Calculated properties

Task: estimate the HISS result for an O vacancy with added H and F near the interface of amorphous Al2O3 on amorphous SiO2 (0.6 Å into the amorphous Al2O3 from interface 1) (remark: one site in one model; includes a wider rearrangement of the stack; the same calculation in HSE06 missed its lab check).
Answer: transition level above valence band of amorphous Al2O3 (+2/0) 3.81 eV